DFT results

According to HSE06, S on As's site in free-standing monolayer arsenene (buckled honeycomb) (remark: not checked against measurements) has an E_form (neutral) w.r.t. α-S and solid As of 0.75 eV and a neutral-defect formation energy (μ_As from the host monolayer, other species from elemental references) of 0.72 eV.
According to rev-vdW-DF2, substitutional defect Si_Ga in an unsupported GaTe sheet one monolayer thick (remark: not checked against measurements) has a formation energy when neutral (from diamond-structure Si and solid Ga) of 1.60 eV.
According to r2SCAN+rVV10, free-standing 2H-MoSe2 monolayer with La at the Mo site (remark: not checked against measurements) has a formation energy when neutral (from double-hcp La and bcc Mo) of 1.19 eV.
According to HSE06, Al atom adsorbed on the surface of a freestanding 1T-SnS2 monolayer (remark: depends on the cell's size; the adatom has sunk in, nearly as a split interstitial; the same atoms are lower as another defect; not checked against measurements) has a neutral defect formation energy referenced to fcc Al of 0.17 eV.
At the r2SCAN+rVV10 level, Ti_ad on free-standing ML TiS3 (remark: depends on the cell's size; the same atoms are lower as another defect; not checked against measurements) shows a neutral-defect formation energy with μ_Ti from hcp Ti of -0.75 eV, an E^f(q = 0) at the Ti-rich limit of -0.75 eV and an E^f(q = 0) at the S-rich limit of 3.72 eV.
According to HSE06, free-standing 1T-ZrSe2 monolayer with an H interstitial inside the layer (remark: depends on the cell's size; the same atoms are lower as another defect; not checked against measurements) has a ΔHf(q = 0) vs H2 gas of 1.57 eV.
At the HSE06 level, K atom adsorbed on the surface of a freestanding 1T-HfSe2 monolayer (remark: depends on the cell's size; not checked against measurements) shows a zero-charge defect formation energy, bcc potassium metal reservoir of -1.52 eV.